Calculated properties

1. rhombohedral Hf4TaC5 in R-3m: r2SCAN bulk modulus 264 GPa
2. trigonal Hf2ZrC3 in P-3m1: r2SCAN crystallographic density D_x 10.56 g/cc, decomposition energy ΔE_d (compound minus competing phases) 3 meV per atom, crystal binding energy relative to isolated atoms 7.93 eV per atom, DOS(E_F) 0.12 per eV per atom
3. triclinic ScReRu2Si4 in P-1: r2SCAN crystallographic density D_x 7.79 g/cc, decomposition energy ΔE_d (compound minus competing phases) 104 meV per atom, crystal binding energy relative to isolated atoms 5.98 eV per atom
4. rhombohedral Pb3Ir4O14 in R-3m: r2SCAN max. atomic moment 0.23 μ_B, volume magnetization μ_0M 0.07 T, absolute spin polarisation at the Fermi level 47 %, energy gain of the FM state over the most stable alternative spin configuration 5 meV per magnetic atom